Calculated properties

With DFT (LDA), we obtain for Si₂CO₆ (C2) (-1% equibiaxial strain in (001)) a mean atomic volume of 10 Å³/atom.
With MACE-MPA-0 (machine-learned potential), we obtain for Sc₇AlN₈ (C2/m) a heat of formation of -1.8 eV per atom.